First-principles data

When WMo<sub>4</sub>C<sub>3</sub> [I4/mcm, #140] is calculated with PET-MAD-S 1.6 (machine-learned potential), the lowest optical phonon at the zone centre (negative if imaginary) is -385.6 cm⁻¹.
We ran r²SCAN+rVV10 on MnCoSe<sub>2</sub> [P-4m2, #115] (remark: doubtful: it relaxed to a cell whose proportions differ from the given one's by over 8%) and found that its lowest optical phonon at the zone centre (negative if imaginary) is -596.4 cm⁻¹.